Computed values

* polar orthorhombic (Pca21) ZrO2 with uncompensated vacancies on 3.12% of the O sites, clamped to the polar phase's (111) plane at -2% biaxial strain, in its own lowest orientation, Zr32O62 cell: r²SCAN+rVV10 effective coordination number of Zr 6.5, mean Zr bond length 2.130 Å, effective coordination number of O 3.4, mean O bond length 2.128 Å